First-principles data

At the r2SCAN meta-GGA level, the (100) facet of Pd₇Se₄ (space group P2₁2₁2, #18) (Pd termination above Se) shows an outer atoms move out from slab middle (Pd) of -0.30 Å.

At the r2SCAN meta-GGA level, the (101̄4) facet of ErLiSe₂ (space group R3̄m, #166) (ErLiSe2 termination above ErLiSe2) shows an outer atoms move out from slab middle (Se) of 0.06 Å, an outer atoms move out from slab middle (Li) of -0.16 Å and an outer atoms move out from slab middle (Er) of -0.17 Å.

According to r2SCAN meta-GGA, the (0001) facet of rhombohedral CuS₄Ti₂ (half a layer of Ti termination above Cu and 4 S) has an outer atoms move out from slab middle (Ti) of -0.53 Å.

According to r²SCAN+rVV10, the (110) facet of In₂SeSn (space group I4̄2d, #122) (In2SeSn termination above In2SeSn) has an outer atoms move out from slab middle (In) of -0.56 Å, an outer atoms move out from slab middle (Sn) of 0.65 Å and an outer atoms move out from slab middle (Se) of -0.10 Å.

At the r2SCAN meta-GGA level, the (145̄0) facet of In₃O₆V (space group R3̄, #148) (O (out of InO₂) termination above O, InO (out of InO₂) and In₂O₃) shows an outer atoms move out from slab middle (O) of -0.05 Å.

At the r2SCAN meta-GGA level, the (001) surface of ZnH2Se2O8 (space group P21/c) (ending in O over H, O (out of SeO), Se (out of SeO), O and O) shows an outer atoms move out from slab middle (O) of -0.24 Å.

At the r2SCAN meta-GGA level, the (101̄1) facet of CGaZr₂ (space group R3̄m, #166) (half a layer of Ga termination above Zr) shows an outer atoms move out from slab middle (Ga) of -0.63 Å.

At the r2SCAN meta-GGA level, the (101) facet of Hf₂InNb (space group P4/mmm, #123) (half a layer of Nb termination above Hf) shows an outer atoms move out from slab middle (Nb) of -0.34 Å.

At the r2SCAN meta-GGA level, the (111) surface of GdIr2 (space group Fd-3m) (ending in half a plane of Ir over Gd) shows an outer atoms move out from slab middle (Ir) of -0.11 Å.

At the r2SCAN meta-GGA level, the (010) facet of PrRe₄Si₂ (space group Cmmm, #65) (half a layer of Pr termination above Si) shows an outer atoms move out from slab middle (Pr) of -0.34 Å.

At the r2SCAN meta-GGA level, the (111) surface of Heusler Ni2ZrIn (space group Fm-3m) (ending in half a plane of In over Ni) shows an outer atoms move out from slab middle (In) of -0.08 Å.

At the r2SCAN meta-GGA level, the (001) facet of FePd₂ (space group I4/mmm, #139) (Pd termination above Fe) shows an outer atoms move out from slab middle (Pd) of -0.04 Å.

At the r²SCAN+U level, the (101̄1) facet of CrCu₂GaO₄ (space group P3̄m1, #164) (half a layer of O termination above half a layer of CuO, half a layer of Cr, half a layer of CuO, half a layer of O and Ga) shows an outer atoms move out from slab middle (O) of -0.08 Å.

At the r2SCAN meta-GGA level, the (101̄0) facet of PTi₂ (space group P6̄2m, #189) (Ti termination above P, Ti and PTi2) shows an outer atoms move out from slab middle (Ti) of -0.22 Å.

According to r²SCAN+rVV10, the (100) facet of AgCNO (space group P2₁/m, #11) (O termination above C) has an outer atoms move out from slab middle (O) of -0.04 Å.

According to r²SCAN+rVV10, the (100) surface of Ba2MgBi2 (space group Cmc21) (ending in Ba2MgBi2 over Ba2MgBi2) has an outer atoms move out from slab middle (Mg) of -0.08 Å.

According to r2SCAN meta-GGA, the (100) surface of MgSiP2 (space group Pna21) (ending in P over Mg) has an outer atoms move out from slab middle (P) of 0.24 Å.

According to r2SCAN meta-GGA, the (010) surface of CuSi2P3 (space group Imm2) (ending in SiP over CuP) has an outer atoms move out from slab middle (Si) of -0.47 Å and an outer atoms move out from slab middle (P) of 0.38 Å.

At the r²SCAN+rVV10 level, the (101̄4) facet of Eu₂IP (space group R3̄m, #166) (Eu termination above PI) shows an outer atoms move out from slab middle (Eu) of -0.13 Å.

According to r2SCAN meta-GGA, the (110) facet of NaCl-type AsY (half a layer of AsY termination above AsY) has an outer atoms move out from slab middle (Y) of -0.26 Å and an outer atoms move out from slab middle (As) of -0.02 Å.

At the r2SCAN meta-GGA level, the (010) facet of ordered Mg₀.₅Zn₀.₅O (space group Pmc2₁, #26) (ZnO termination above MgO) shows an outer atoms move out from slab middle (O) of -0.06 Å and an outer atoms move out from slab middle (Zn) of -0.31 Å.

According to r2SCAN meta-GGA, the (110) facet of O₄SnSr₂ (space group Cmce, #64) (O termination above O and Sr) has an outer atoms move out from slab middle (O) of -0.24 Å.

According to r2SCAN meta-GGA, the (11-20) surface of Ti3Se4 (space group P63/m) (ending in half a plane of Se over Ti) has an outer atoms move out from slab middle (Se) of 0.14 Å.

According to r²SCAN+U+rVV10, the (111̄) facet of FeI₂ (space group C2/m, #12) (I termination above Fe) has an outer atoms move out from slab middle (I) of 0.28 Å.